First-principles data

PBE run on PbS (P6_3mc), (11-20) slab, 4.1 Å thick finished: ionization potential = 4.84 eV [experimental value: PbS (Fm-3m): ionisation energy = 5 eV (photoemission threshold)]
SCAN run on LuGaAl2O6 (R3), Vac_{Al}⁰ (site 2 of 2), 40 atoms per supercell finished: net spin moment of the cell = 3 μB, largest spin moment on one atom = 0.407 μB
LDA run on W5Mo (Cmmm), (010) slab, 9.0 Å thick (remark: doubtful: it includes the strain energy of another functional's geometry) finished: surface energy = 3.61 J/m²
PBE run on Ni3Al4 (C2/m) finished: shortest distance between two atoms = 2.406 Å
PBEsol run on BaSeS3 (P2_1/m), (001) slab, 6.8 Å thick finished: ionization potential = 4.95 eV
PBE run on Pb5Ge3Se8, atomically thin sheet finished: mean distance to the nearest neighbour = 2.687 Å, height between the outermost atoms = 2.867 Å, lattice constant a = 8.928 Å, lattice constant b = 16.94 Å, mean distance from Ge to its 3 nearest neighbours = 2.646 Å, mean distance from Pb to its 3 nearest neighbours = 2.918 Å
MACE-MPA-0 (machine-learned potential) run on ScAgSn (P31m), In_{Sn} (next to 6 Ag and 3 Sc), 1 out of 9 finished: substitution energy = 0.33 eV
PBE run on ZnZr2NiIn (Cmmm) finished: density of states within about 0.4 eV of the Fermi level = 0.655 states/eV per atom